Computed values

DFT (r2SCAN) predicts that an O atom (bonded to 2 Ga and 2 Zn; 3.43 Å from the defect) at interstitial H (charge -1; as H on metal; nearest metals In at 1.7 Å, Zn at 2.8 Å, In at 3.1 Å, Ga at 3.2 Å and Ga at 3.2 Å) in amorphous indium gallium zinc oxide with an atomic ratio of In:Ga:Zn = 3:2:1 (remark: not checked against measurements; a learned potential made the glass; usually not the lowest form at this charge; without the cell's charged background, about 0.2 eV higher per unit of positive charge; with the core hole its sign may differ) has an initial-state oxygen 1s core-electron binding energy minus its mean value in the film without defects of 0.32 eV and an initial-state oxygen 1s core-electron binding energy minus that of the same atom without the defect of -0.11 eV.
rev-vdW-DF2 predicts that MeNH2 adsorbed on bare Ru(0001) (coverage 0.99 per nm², intact) has a shortest bond from adsorbate N to surface Ru of 2.21 angstrom.